Computed values

Compound  Symmetry  Case  Method  Result
O8 Ti3 Zr1  P2  -0.8% uniaxial strain along [001]  DFT-r2SCAN  maximum distance from O to its first-shell neighbors 2.211 Å; mean lateral strain ε_lat 0.250 %
alpha-bismuth sesquioxide  -  +3% biaxial strain in the (010) plane  DFT-r2SCAN  maximum distance from O to its first-shell neighbors 2.679 Å; strain perpendicular to the (010) plane -2.955 %
Mo2 Nb1 O8 Ta1  Cmm2  -1.5% biaxial strain in the (001) plane  DFT (LDA)  maximum distance from O to its first-shell neighbors 2.079 Å; strain perpendicular to the (001) plane 2.408 %
beta-gallium sesquioxide  -  +2.4% biaxial strain in the (001) plane  DFT-PBEsol  maximum distance from O to its first-shell neighbors 2.109 Å; strain perpendicular to the (001) plane -1.420 %
O6 Ru1 Sr2 Zr1  C2/m  +1% uniaxial strain along [100]  DFT-PBE  maximum distance from O to its first-shell neighbors 2.096 Å; mean lateral strain ε_lat -0.298 %
Ba1 Hf1 O6 Sr1 Ti1  Pmmm  -1% uniaxial strain along [001]  DFT-PBEsol  maximum distance from O to its first-shell neighbors 2.062 Å; mean lateral strain ε_lat 0.256 %
Ga2 O5 Ti1  C2/c  +0.8% uniaxial strain along [010]  DFT-PBE  maximum distance from O to its first-shell neighbors 2.128 Å; mean lateral strain ε_lat -0.279 %
ZrO2 (zirconium(IV) oxide)  Pca21  -2% biaxial strain in the (001) plane  DFT-r2SCAN  maximum distance from O to its first-shell neighbors 2.232 Å; strain perpendicular to the (001) plane 1.353 %
alpha-anhydrous cadmium sulfate  -  +1.5% biaxial strain in the (001) plane  DFT-PBE  maximum distance from O to its first-shell neighbors 1.513 Å; strain perpendicular to the (001) plane -1.359 %
TiSiO4  P2  +0.8% uniaxial strain along [010]  DFT-PBEsol  maximum distance from O to its first-shell neighbors 1.814 Å; mean lateral strain ε_lat -0.075 %
Ge1 O4 Si1  P21  -1.5% uniaxial strain along [100]  DFT-PBEsol  maximum distance from O to its first-shell neighbors 1.754 Å; mean lateral strain ε_lat 0.034 %
NaCrO2  C2/m  at 4 GPa  DFT-PBEsol  maximum distance from O to its first-shell neighbors 1.992 Å; (V − V_0)/V_0 -2.850 %